| Crystal | Symmetry | System | Functional | Result |
|---|---|---|---|---|
| MgMo2O5 | Cmcm | (100) surface, ending in half a plane of MgMo2O5 over MgMo2O5 | r2SCAN+U | position of filled surface states above the valence band edge 0.10 eV; onset of empty surface states below the bulk CB edge 0.48 eV; mean in-plane tensile surface stress 1.4 N/m |
| MnKHP3O10 | C2/c, monoclinic | (10-1) face, terminated by O (out of PO), with P (out of PO) and 2 O beneath | r2SCAN+U | local magnetic moment of the topmost Mn atoms 3.33 Bohr magnetons |
| α-Si3N4 | - | Y atom occupying a Si lattice site, 6c (0.08, 0.51, 0) | DD-RSH-CAM | zero-phonon line (ZPL) for electron capture at q = 0 5.16 eV; relaxation energy E_rel (electron capture, initial charge 0) 2.02 eV; vertical emission energy for radiative electron capture by the 0 state 3.15 eV; FWHM at 300 K of the luminescence from electron capture by a centre of charge 0 0.92 eV |
| PdCo8 | I4/mmm, tetragonal | (110) face, terminated by 3 Co, with 3 Co beneath | r²SCAN | vacuum work function 4.32 eV |